First-principles data

crystal & symmetry & system & method & result \\
\hline
monoclinic Mg$_2$Al$_2$CdS$_6$ & C2/m, No. 12 & - & BEEF-vdW & V/N 19 Å³/atom \\
Mg2Zn3S5 & Imm2 & - & evGW0@PBEsol & computed direct band gap 3.958 eV \\
tetragonal InScBi & P4/nmm, No. 129 & - & WC & DOS near E$_F$ (about ±0.2 eV) 0.908 states/eV per atom \\
tetragonal PdGaSn & P4mm, No. 99 & at 4 gigapascals & DFT (r2SCAN) & computed E$_g$ 0.0 eV \\
monoclinic Ca$_2$MoO$_5$ & C2, No. 5 & - & DFT-PBEsol & CBM effective mass 3.07 mₑ \\
hexagonal TaW$_2$ & P6$_3$/mmc, No. 194 & - & SevenNet-0 (machine-learned potential) & elastic stiffness coefficient c$_{44}$ 33.83 GPa; Poisson's ratio from the Hill-averaged bulk and shear moduli 0.415; polycrystalline longitudinal elastic wave velocity v$_l$ 4.205 km s⁻¹; transverse elastic wave velocity in the polycrystal 1.600 km s⁻¹; elastic-constant Debye temperature T$_D$ 208.4 K \\
triclinic C$_{14}$H$_4$S$_{12}$ & P$\bar{1}$, No. 2 & biaxially strained by -1.2% in the (010) plane & r²SCAN+D3(BJ) & elastic strain energy 0.652 meV per atom; average in-plane stress (σ$_{xx}$ + σ$_{yy}$)/2 (tensile > 0) -0.297 GPa; harmonic mean of the directional hole effective masses 1.597 mₑ \\
TlSe-type InGaTe$_2$ & - & biaxially strained by -1% in the (100) plane & DFT (r2SCAN) & cell parameter along the c axis 6.717 Å; volumetric mass density 5.978 g/cc; mean NN distance 2.825 Å; shortest Te–neighbor distance in the first coordination shell 2.648 Å; longest Te–neighbour distance in the first coordination sphere 2.648 Å; strain perpendicular to the (100) plane 0.831 % \\
monoclinic ZrNbCu$_2$Sn$_4$ & Cm, No. 8 & at 4 gigapascals & PET-OMAD-S (machine-learned potential) & V/N 18 Å³/atom \\
rhombohedral Au$_2$AlFeO$_4$ & R$\bar{3}$m, No. 166 & - & DFT-PBEsol & DOS near E$_F$ (about ±0.2 eV) 0.456 states/eV per atom; spin polarisation near the Fermi level -97.06 %; highest spin moment of any atom 0.903 Bohr magnetons \\
rhombohedral PbGe$_3$Te$_4$ & R3m, No. 160 & - & DFT (r2SCAN) & onset of the high-absorption region (α ≥ 10/μm) 1.167 eV; reflectivity R(λ = 589 nm) 53.90 %; optical constant n at 589 nm 5.076; optical constant k at λ = 589 nm 2.670; optical constant n at 193 nm 0.811; optical constant k at λ = 193 nm 1.900 \\
orthorhombic VFeRhPt & Pmmm, No. 47 & - & MACE-MPA-0 (machine-learned potential) & V/N 14 Å³/atom \\